Simulation summary

[rev-vdW-DF2] orthorhombic Y-Ni-Zn compound Y₂NiZn (Amm2, no. 38): volume per atom = 21.3 Å³ per atom
[GGA-PBEsol] CaVB4 (P6/mmm): E_f = -0.53 eV/atom
[HSE] trigonal cadmium mercury zinc selenide CdHgZn₂Se₄ (P3m1, no. 156), using the CdHgZn₂S₄ cell parameters: calculated smallest valence-to-conduction band gap at the same k-point = 1.447 eV
[GGA-PBEsol] orthorhombic lanthanum bismuth aluminum oxide LaBiAl₂O₆ (Imm2, no. 44), uniaxial strain ε = -3% along [100]: energy difference ΔE with respect to the unstrained lattice = 10.12 meV/atom, axial stress under uniaxial loading (tensile positive) = -10.23 GPa
[PBEsol+D3] Mg2TeSe (Pmc21) (remark: doubtful: it includes the strain energy of another functional's geometry): mixing energy relative to MgTe and MgSe in the P63mc structure = 9.995 meV/atom
[LDA] tetragonal Mg-Ni-Al compound MgNi₂Al (P4/mmm, no. 123), uniaxial strain ε = +1.5% along [110]: calculated VBM–CBM gap = 0.00 eV
[LDA] 1T-VSe₂, (0001)-plane biaxial strain: +1.6%: volume per atom = 18.8 Å³ per atom
[HSE12s] monoclinic strontium yttrium scandium oxide Sr₄Y₃Sc₅O₁₆ (Pm, no. 6): volume per atom = 13.1 Å³ per atom
[HSE] BaSrTe2 (P4/mmm), -2% uniaxial strain along [001]: calculated smallest valence-to-conduction band gap at the same k-point = 2.333 eV
[LDA] orthorhombic rubidium gold arsenide Rb₂AuAs (Cmcm, no. 63): speed of sound (shear waves, polycrystal) = 1.387 km s⁻¹, elastic Debye temperature θ_D = 149.3 K
[r²SCAN] MgZr2Al (I4/mmm): E_f = -0.21 eV/atom
[r²SCAN] IrPt2Al2 (P-3m1), at 10 GPa: mean density of states in a window of roughly ±0.2 eV centred on E_F = 0.216 states/eV per atom
[r²SCAN] orthorhombic platinum silicide PtSi₂ (Pnnm, no. 58): E_f = -0.42 eV/atom
[GGA-PBEsol] InAl5As3Bi3 (P3m1): lowest optical-branch frequency at the BZ center (negative for an imaginary mode) = 24.82 cm⁻¹
[SevenNet-0 (machine-learned potential)] BaSrBiTaO6 (R3): E_f = -2.58 eV/atom
[LDA] rhombohedral magnesium mercury telluride MgHg₆Te₇ (R3m, no. 160) (remark: doubtful: it includes the strain energy of another functional's geometry): E_f = -0.17 eV/atom
[HSE] L12 FePt₃, uniaxial strain ε = +3% along [110] (remark: not the ground state): calculated VBM–CBM gap = 0.00 eV
[r2SCAN+rVV10] monoclinic Sn₃GeSe₄ (Pm, no. 6), uniaxial strain ε = -1.5% along [010] (remark: without LO-TO splitting): maximum zone-center phonon frequency (no LO-TO splitting) = 212 cm⁻¹
[HSE] tetragonal barium strontium sulfide BaSr₃S₄ (P4/mmm, no. 123): E_f = -2.31 eV/atom
[HSE] tetragonal zinc gallium aluminum sulfide ZnGaAlS₄ (I-4, no. 82): calculated VBM–CBM gap = 4.03 eV
[r²SCAN] trigonal Hg₂Cd₄SeTe₅ (P3m1, no. 156): calculated VBM–CBM gap = 0.33 eV
[PET-OMat-S (machine-learned potential)] HfPt6Si4 (P-6m2): bulk modulus B = 188 GPa
[LDA (VWN)] AsSCl (P63mc): electron band mass = 0.47 m_0
[r²SCAN] tetragonal Zr-Ru-In compound Zr₂RuIn (P4/mmm, no. 123), at 4 GPa: lattice parameter a = 3.149 Å, unit-cell parameter c = 7.794 Å, volumetric mass density = 8.561 g cm⁻³, mean distance to the closest neighbouring atom = 2.872 Å, shortest Ru–neighbor distance in the first coordination shell = 2.779 Å, distance from Ru to its farthest first-shell neighbor = 2.779 Å